Simulation summary

formula  symmetry  functional  result
PtO(OH)2  P2_12_12_1  HSE06  calculated bandgap 0.2 eV
Y3RuSb6  P2_1/c  r2SCAN+rVV10  net magnetic moment μ 0.0 μB per atom
CrNi2Ir  I-4m2  r²SCAN  net magnetic moment μ 0.0 μB per atom
phosphorus(V) sulfide  C2  rVV10  volume 23 Å³ per atom